| Crystal | Symmetry | Case | Theory | Remark | Result |
|---|---|---|---|---|---|
| low-density non-crystalline InGaZnO4 (mass density 4.75 g/cm³) | - | O atom (bonded to 2 In and 2 Zn; 2.68 Å from the defect) at an O vacancy (charge 0; the missing O was bonded to 3 In and 1 Ga; nearest metals In at 2.0 Å, Ga at 2.0 Å, In at 2.2 Å, In at 2.5 Å and Zn at 3.5 Å) | HSE06 on r2SCAN geometries | such values missed their lab check; a learned potential made the glass | C_Q(¹⁷O) -3.15 MHz |
| dissociative electron attachment to gas-phase CF3CF2CH3 producing CH3CF2⁻ and CF3 | - | parent molecule: 1,1,1,2,2-pentafluoropropane | r2SCAN-D4//ωB97X-D3(BJ) | not checked against measurements | thermodynamic threshold (T = 0 K) 3.24 eV |
| pristine GaAs (110) facet | - | intact adsorbed EtSH, at a coverage of 0.74/nm² | r2SCAN on r2SCAN+rVV10 geometries | - | ΔE_vac (adsorbate-covered minus adsorbate-free surface) -0.68 eV |
| C1 (fluorite) CoSi2(111) with Si termination and F coverage of 8.2 × 10¹⁴ atoms cm⁻² (randomly deposited, annealed) | - | average of 2 samples, as-cut top layer 0.77 Å above the next (Co) layer, surface cell area 147 Å² | PBEsol + Boltzmann transport | the same calculation in r2SCAN missed its lab check on pure metals | surface diffuseness 1 − p (0 = fully specular) 0.648; resistivity increase due to surface scattering times film thickness, per surface, for thick films 12.04 μΩ cm nm |
| diamond(111), with one H on each top C atom | - | band of the symmetric Hf-Cl stretch of Cl bonded to Hf (one mode per cell) at the reacting site after the step C-H* + HfCl4 → C-HfCl3* + HCl, 0.9 nm² cell | r2SCAN+rVV10 | the product may have lower forms | bond length averaged over the stretching bonds 2.322 Å; longitudinal Cartesian force constant between the bonded atoms 14.8 eV/Å² |
| Si0.5Ge0.5(100)-(2×1), with one H on each dimer atom, then modified (H replaced by F: 1.6 per nm²) | - | recoil ejection of F from the surface, F knocked outward at 0° to the surface normal, no atom higher, 1 F-Si bond to the substrate, 1.22 nm² supercell at 0 K | RPBE on r2SCAN geometries | not checked against measurements | unrelaxed removal energy of neutral F (all atoms fixed) 5.61 eV |
| reaction CrO2F⁺(g) → CrO2(g) + F⁺(g) | - | - | ωB97M-V//ωB97X-D3(BJ) | not checked against measurements; the double hybrid and the other functionals disagree; unsure, as CCSD(T) disagrees | ΔE of dissociation at 0 K 11.01 eV |
| an isolated pair of neutral Ne and Nb atoms | - | lowest electronic state found, the interaction energy over the bare nuclei's repulsion | scalar-relativistic r2SCAN | not checked against measurements | screening function at r = 1.1 Å 0.00838; screening function at r = 1.2 Å 0.00618; screening function at r = 1.3 Å 0.00447; screening function at r = 1.4 Å 0.00316; screening function at r = 1.5 Å 0.00215; screening function at r = 1.6 Å 0.00144 |
| C dangling bond (backed by three Si, a C adatom over a second-layer C) near the interface of nitrided SiO2 on the polar faces of 4H-SiC | - | 0.5 Å into the amorphous SiO2 from interface 1, the Si face, (0001), of 4H-SiC against nitrided SiO2, total charge 0, reaction: C• + H2 → C-H + H | r2SCAN + transition-state theory with a kT/h prefactor | one path at one site in one model; the same calculation in HSE06 missed its lab check | log10(kf/s⁻¹) with zero-point energy correction at 125 °C 9.5; log10(kf/s⁻¹) with zero-point energy correction at 400 °C 11.1; log10(k_rev/s⁻¹) with zero-point energy correction at 125 °C 10.0; log10(k_rev/s⁻¹) with zero-point energy correction at 400 °C 11.4 |
| interstitial O in a stack of amorphous HfO2 between Ru(0001) electrodes | - | 7.5 Å from the electrode's outer plane at interface 1, in the amorphous HfO2, 10.5×10¹³ per cm² | r²SCAN | one site in one model; includes another atom's leaving its site | charge state at the electrode Fermi level -2 e; Bader charge transfer from defect to electrode, in electrons gained by the electrode -0.81; Q_Bader(O) -1.32 e; nearest-neighbor distance of the O atom, to Hf 2.01 Å |
| β-Si3N4 | - | Ir(i) defect, net spin moment: 2 μB for charge +1, 1 μB for charge 0 | HISS | such barriers missed their lab check, and real ones can be far lower | Marcus activation energy for hole capture by the defect in charge state 0 1.08 eV |
| gas-phase dissociation RhCp(CO)(CNMe)⁺ → RhCp(CO) + CNMe⁺ | - | CNMe: methyl isocyanide | ωB97M-V//ωB97X-D3(BJ) | not checked against measurements; a ground state's spin is unsure | ΔE of dissociation at 0 K 7.20 eV |
| cubic BAs | F-43m | interstitial Mg, charge +2 | GGA-PBEsol | from a small supercell, whose images affect the defect strongly | onsite force constant Φii of the magnesium atom along any direction 15.9 eV/Å² |
| amorphous SiO2 on amorphous InGaZnO4 | - | O atom (bonded to 1 Si at 1.67 Å and 2 In at 2.09 to 2.24 Å; 2.7 Å from the defect's centre; 0.3 Å into the amorphous SiO2 from the interface) at an O vacancy with added 2 F (charge 0; 1.3 Å into the amorphous InGaZnO4 from the interface) in a stack | HSE06 ΔSCF | atoms' shifts narrowly missed their lab check; one small model of the interface; includes this model's interface dipole | O 1s CLS vs. mean BE inside defect-free a-InGaZnO4 1.63 eV |
| loss of one H atom from adsorbed CH3CH(CH3)OH to the Ni(111) surface, leaving CH3C(CH3)OH* and H* | - | - | harmonic transition-state theory on RPBE//rev-vdW-DF2 | - | log10 k_fwd (s⁻¹) at 200 °C 2.9; log10 k_fwd (s⁻¹) at 300 °C 4.7; log10 k_fwd (s⁻¹) at 400 °C 6.0; log10 of the reverse rate coefficient in s⁻¹ per surface site at 300 °C, for unit coverages of the reacting species 9.7; log10 of the reaction probability per incident gas molecule at 300 °C -13.1 |
| adsorbate-free Ge-terminated Si(001) surface with 2×1 periodicity | - | neutral Ga atom on Si's site, 2.36 nm² supercell | rev-vdW-DF2//r2SCAN+rVV10 | r2SCAN+rVV10 missed its lab check; may include the trapping of the dopant's carrier | E_seg(9→2), negative = favourable -0.32 eV; third-layer segregation energy between the dimer rows, referenced to the ninth layer, negative if favourable -0.24 eV; segregation energy from the ninth to the third atomic layer (under a dimer row), negative if favourable -0.31 eV; E_seg(9→4), inter-row site, negative = favourable -0.17 eV; segregation energy from layer 9 to layer 4 (beneath a dimer row), negative if favorable -0.06 eV; sixth-layer segregation energy, referenced to the ninth layer, negative if favourable -0.04 eV |
| surface reaction Ta(NH)Br2(ads) + H(ads) → Ta(NH)Br(ads) + HBr(ads) on N-terminated ε-TaN(10-11) | - | - | harmonic transition-state theory on RPBE//rev-vdW-DF2 | a much lower path may exist; only an estimate, as no saddle converged | log10 k_fwd (s⁻¹ per site, unit coverages) at 200 °C -22.4; log10 k_fwd (s⁻¹ per site, unit coverages) at 300 °C -15.8; log10 k_fwd (s⁻¹ per site, unit coverages) at 400 °C -11.3; log10 of the reverse rate coefficient in s⁻¹ per surface site at 300 °C, for unit coverages of the reacting species 4.1 |
| the gas-phase reaction MoH(NMe2)3 → Mo(NMe2)2 + HNMe2 | - | - | PBE0-D3(BJ) | not checked against measurements; the saddle lies below the separated products; a ground state's spin is unsure; the products need a change of spin | enthalpy of activation, ΔH‡, at T = 298 K for one step 165.2 kJ/mol; one-step activation entropy at 298 K and 1 bar -5 J/(mol K) |
| aqueous-phase Si–Br scission of SiH3-Br by HF | - | explicit solvation by 3 further H2O, 1 mol dm⁻³ etchant, by an associative mechanism | DLPNO-CCSD(T)/CBS//B3LYP-D4 plus ωB97M-V/SMD solvation | this method missed its lab check; no saddle was found, so a constrained structure stands in for it | ΔG(isolated reactants → transition state 2) for cleavage of the Si–Br bond at 25 °C 21.2 kJ/mol |
| reaction CuI* + Al* → AlI* + Cu* on Cu(111) | - | - | optB88-vdW//rev-vdW-DF2 | the same calculation in rev-vdW-DF2 missed its lab check; close to its periodic image, so may depend on the cell's size; a lower minimum lies just before the saddle; the top lies below the separated reactants or products | barrier height from the separately adsorbed reactants -0.19 eV |
| CoB | Pnma, #62 | r2SCAN-optimized geometry with lattice parameters b < c < a | PBEsol + Boltzmann transport with a constant relaxation time | the same calculation in r2SCAN missed its lab check on Hall coefficients for a constant mean free path; it has a gap, or nearly one, in some functional, so may be no metal | weak-field ordinary Hall coefficient at 295 K with the magnetic field along the a axis -39.0 ×10⁻¹⁰ m³/C; ordinary Hall effect (OHE) coefficient in a weak b-axis magnetic field at 295 K (negative for electrons) -103 ×10⁻¹⁰ m³/C; weak-field ordinary Hall constant at 295 K for a c-axis field (positive if hole-like) -13.2 ×10⁻¹⁰ m³/C; ordinary RH at 295 K (low-field limit, directional average, negative if electron-like) -51.8 ×10⁻¹⁰ m³/C |
| parallel-stacked bilayer BN sliding from the Ab Bc to the Ab Ca configuration | - | compressive normal stress of 2 GPa across the layers, letters run bottom to top, capital letters denote anions | rev-vdW-DF2 | the same calculation in r2SCAN+rVV10 missed its lab check; sensitive to the choice of valence shells | shear DW width (FK model) 5.50 nm |
| surface reaction cyclo[CH(SiCl3)CHCHCHCH](ads) → Cp(ads) + SiCl3(ads) on Si-terminated TiSi(210) (b < c < a setting) | - | - | harmonic transition-state theory on RPBE//rev-vdW-DF2 | the reactant is unbound in this method, so this means little | log10 k_fwd (s⁻¹) at 200 °C 0.2; log10 k_fwd (s⁻¹) at 300 °C 2.2; log10 k_fwd (s⁻¹) at 400 °C 3.7 |
| aqueous-phase attack of the HF2⁻ ion that cleaves the Si–N bond of Si(NH2)2F-NHSiH3 (a cluster representing silicon nitride) | - | no further explicit waters, etchant at 1 mol/L, associative path | PBE0-D3(BJ)/SMD//B3LYP-D4 | this method missed its lab check; the change with temperature is unreliable; probably overstates the barrier, as another protonated group would leave first; with so few waters the separated reactants lie too high, so the etchant seems too reactive; ωB97M-V's Si-N barriers are far below those from measured etch rates | common logarithm of the transition-state theory (TST) rate per bond per second in 1 molar etchant at 80 °C 4.6 |